DFT results

Formula  Symmetry  System  Method  Thermopower at room temperature for electron doping of 10²⁰ cm⁻³ in the DOS scattering model [μV K⁻¹]  Seebeck coefficient at room temperature and a hole concentration of 10²⁰ cm⁻³ (scattering rate proportional to the DOS) [μV K⁻¹]
Ca3SbN  Pm-3m  temperature: 300, doping: 20  scattering in proportion to the density of states in r2SCAN with spin-orbit coupling  -39  18
rhombohedral CaIn2Se4 (calcium indium selenide)  R-3m, no. 166  temperature: 300, doping: 20  scattering in proportion to the density of states in r2SCAN with spin-orbit coupling  -1  76
tetragonal Zr3Pt2CuIn2Sb  I-4m2, no. 119  temperature: 300, doping: 20  scattering in proportion to the density of states in r2SCAN with spin-orbit coupling  -98  148
Heusler Ru2TaAl  Fm-3m, no. 225  temperature: 300, bands: hse06, doping: 20  Boltzmann transport with scattering in proportion to the density of states (r2SCAN's bands fitted to HSE06's, with spin-orbit coupling)  -37  53
monoclinic Ba3BiO5 (barium bismuth oxide)  C2, no. 5  temperature: 300, doping: 20  scattering in proportion to the density of states in r2SCAN with spin-orbit coupling  -44  136
Pr2SeS2  Pnma  temperature: 300, doping: 20  scattering in proportion to the density of states in r2SCAN  -39  72